DFT results

| crystal | symmetry | theory | electron effective mass [m_0] |
|---|---|---|---|
| Cd1 O3 Pb1 | R-3, no. 148 | LAK | 0.14 |
| RbSrSb | P4/nmm | PBEsol+D3(BJ) | 0.21 |
| O8 Si1 Sn3 | P-4m2, no. 115 | LAK | 0.41 |
| Ca1 Cl1 N1 Sr1 | R3m, no. 160 | HISS | 0.54 |